Task: estimate the r²SCAN on HSE06 geometries result for the vacancy-Cl pair (Vac$_{Si}$–Cl$_{C}$) in 4H-SiC (4H polytype, charge +2, spin 3/2, on the hexagonal site of Si and the quasi-cubic site of C, about Cs symmetry, nucleus: C with 4 Si at 1.88 to 1.89 Å, 2.91 Å from the atom with the most spin, mean of 4 alike) (remark: a state with opposed spins is lower; the ground state is unsure).
Answer: net spin within the atom's Voronoi cell 0.047 electrons

Task: estimate the transition-state theory on r²SCAN+rVV10 result for the reaction Si-H + NH3 → Si-NH2 + H2 of one molecule with one Si-H bond in amorphous Si$_{36}$N$_{22}$C$_{28}$H$_{54}$ (SiCN:H, [H] = 39 at.%) (one typical 1.47 Å Si–H bond, bonded neighbours: 1 H and 3 N for the target Si, 1 Si for the outgoing H) (remark: not checked against measurements; the glass is a bond-switching model; no tunnelling or back reaction).
Answer: log₁₀(k$_{0}$/s⁻¹) at 900 °C, with the zero-point term absorbed into the prefactor k$_{0}$ 10.9

Task: estimate the r2SCAN meta-GGA result for an ordered substitutional alloy with Cd occupying 1/8 of the Al sites in AlN (P6$_{3}$mc) (B4 parent lattice, cell formula Al$_{7}$CdN$_{8}$, cell symmetry P3m1, total charge 0, tensile axis [0001], uniaxial stress conditions).
Answer: μ$_{tot}$ (per 16-atom cell, 0% tensile strain) 1 Bohr magnetons, μ$_{tot}$ (per 16-atom cell, 1% tensile strain) 1 Bohr magnetons, μ$_{tot}$ (per 16-atom cell, 2.5% tensile strain) 1 Bohr magnetons, μ$_{tot}$ (per 16-atom cell, 5% tensile strain) 1 Bohr magnetons, μ$_{tot}$ (per 16-atom cell, 7.5% tensile strain) 1 Bohr magnetons and μ$_{tot}$ (per 16-atom cell, 10% tensile strain) 1 Bohr magnetons

Q: What does binary-encounter-Bethe (BEB) theory on Hartree-Fock orbitals with an ωB97M-V threshold give for gaseous Mg(CF3)Cl (name: chloro(trifluoromethyl)magnesium) (remark: not checked against measurements)?
A: The total electron-impact ionization cross section at 100 eV is 9.46 Å², the total electron-impact ionization cross section at 200 eV is 8.05 Å², the total electron-impact ionization cross section at 500 eV is 5.03 Å² and the total electron-impact ionization cross section at 1000 eV is 3.14 Å².